Calculated properties

RhZr3S6 (space group R-3, #148) by r²SCAN -> volume per atom 20 Å3/atom
Rb3Y3TiSe8 (space group R-3m, #166) by r2SCAN+rVV10 -> volume per atom 31 Å3/atom
VFeZn2 (space group I4/mmm, #139) by r²SCAN -> volume per atom 13 Å3/atom
MgVRu2 (space group P4/mmm, #123) by r²SCAN -> volume per atom 14 Å3/atom
C12H12O7 (space group P-1, #2) by r2SCAN+rVV10 -> volume per atom 9 Å3/atom
Li2AgLaBr6 (space group R3, #146) by r2SCAN+rVV10 -> volume per atom 27 Å3/atom
Cu3Au2Ga2 (space group C2/m, #12) by r²SCAN -> volume per atom 14 Å3/atom
Sc2MgSn2 (space group P4/mbm, #127) by r²SCAN -> volume per atom 23 Å3/atom